First-principles data

## Y2AgSi (yttrium silver silicide) (Amm2, no. 38)
r²SCAN results
imaginary part of the dielectric constant due to interband transitions at 0.5 eV: 40
imaginary part of the dielectric constant due to interband transitions at 0.75 eV: 23
imaginary part of the dielectric constant due to interband transitions at 1 eV: 23
imaginary part of the dielectric constant due to interband transitions at 1.25 eV: 26
imaginary part of the dielectric constant due to interband transitions at 1.5 eV: 15
imaginary part of the dielectric constant due to interband transitions at 2 eV: 17

## La2AuGa3 (Pmm2)
r²SCAN results
imaginary part of the dielectric constant due to interband transitions at 3 eV: 9.2
imaginary part of the dielectric constant due to interband transitions at 5 eV: 10